DFT results

Sr2HfBiO6 (P21/c), (010)-oriented surface, d_slab = 6.0 Å by DFT (r2SCAN) => mean distance to the nearest neighbour 2.103 Å, distance between the film's outermost nuclei 5.009 Å, shortest distance between two atoms 1.933 Å
CeRh2Ge2 (I4/mmm), (100)-oriented surface, d_slab = 8.2 Å by DFT (PBEsol) => mean distance to the nearest neighbour 2.541 Å, distance between the film's outermost nuclei 6.559 Å, shortest distance between two atoms 2.392 Å
Rb2CdSnCl6 (R-3), (10-10)-oriented surface, d_slab = 4.4 Å by DFT (r2SCAN) => mean distance to the nearest neighbour 2.645 Å, distance between the film's outermost nuclei 3.484 Å, shortest distance between two atoms 2.490 Å
CaPdGa2Ge (I4mm), (100)-oriented surface, d_slab = 6.2 Å by DFT (r2SCAN) => mean distance to the nearest neighbour 2.647 Å, distance between the film's outermost nuclei 4.433 Å, shortest distance between two atoms 2.506 Å
In2Sb2Se3Te3 (C2/m), two-dimensional (2D) nanosheet, 1 ML by r²SCAN+D3(BJ) => mean distance to the nearest neighbour 2.823 Å, height between the outermost atoms 7.044 Å, lattice constant a 4.132 Å, lattice constant b 7.087 Å
FeGa2Al6, (10-10) film, about 12 Å thick (on the ordered crystal's own axes), with In for the outermost Al by DFT (PBEsol) => mean distance to the nearest neighbour 2.537 Å, height between the outermost atoms 11.37 Å, distance from a replaced site to the nearest atom of the rest of the film 2.874 Å
CaPd4P2 (P42/mnm), (001)-oriented surface, d_slab = 7.4 Å by DFT (r2SCAN) => mean distance to the nearest neighbour 2.454 Å, distance between the film's outermost nuclei 5.725 Å, shortest distance between two atoms 2.349 Å
RbAu2PSe4 (I222), (100)-oriented surface, d_slab = 12.8 Å by hybrid DFT (HSE06) => mean distance to the nearest neighbour 2.433 Å, distance between the film's outermost nuclei 12.75 Å, shortest distance between two atoms 2.225 Å